Calculated properties

solid Co(C5Me5)2, molecular crystal, space group Cmce, 2 formula units per primitive cell / rev-vdW-DF2 (remark: this method missed its lab check on differences between like compounds; the crystal has an imaginary mode; this functional's sublimation energies depend on the pseudopotentials) / magnitude of the static lattice energy (vibrations neglected): 118.3 kJ mol⁻¹ / enthalpy of sublimation at 298 K: 113.3 kJ mol⁻¹ / E(unrelaxed isolated molecule) − E(crystal per molecule): 120.4 kJ mol⁻¹ / single-molecule energy change on optimisation in vacuo from the solid-state geometry: -2.1 kJ mol⁻¹
solid Al(C17H32N3)(Me)2 (C17H32N3 has SMILES CCN(CC)C(=NC1CCCCC1)[N-]C1CCCCC1), crystal of discrete molecules packed in C2/c, 2 f.u. in the primitive cell / r²SCAN-D4//rev-vdW-DF2 (remark: the same calculation in rev-vdW-DF2 missed its lab check on differences between like compounds) / magnitude of the static lattice energy (vibrations neglected): 125.0 kJ mol⁻¹ / enthalpy of sublimation at 298 K: 121.6 kJ mol⁻¹ / change in D4 dispersion energy on sublimation (static, gas minus crystal): 82.1 kJ mol⁻¹
solid Al(C7H11N2)(Me)2 (C7H11N2 has SMILES CN(C)Cc1ccc[n-]1), molecular crystal, space group P21/c, 4 formula units per primitive cell / r²SCAN-D4//rev-vdW-DF2 (remark: the same calculation in rev-vdW-DF2 missed its lab check on differences between like compounds) / magnitude of the static lattice energy (vibrations neglected): 92.5 kJ mol⁻¹ / ΔH_sub(298 K) estimated as ΔE_static − 2RT: 87.5 kJ mol⁻¹ / change in D4 dispersion energy on sublimation (static, gas minus crystal): 49.9 kJ mol⁻¹
sublimation 1/2 Ga2(NEt2)2H4(s) → GaC4H12N(g), molecular solid in P21/c, primitive cell of 2 formula units, assumed to pack like the corresponding aluminum compound / r²SCAN-D4//rev-vdW-DF2 (remark: the same calculation in rev-vdW-DF2 missed its lab check on differences between like compounds) / magnitude of the static lattice energy (vibrations neglected): 143.0 kJ mol⁻¹ / ΔH_sub(298 K) estimated as ΔE_static − 2RT: 138.0 kJ mol⁻¹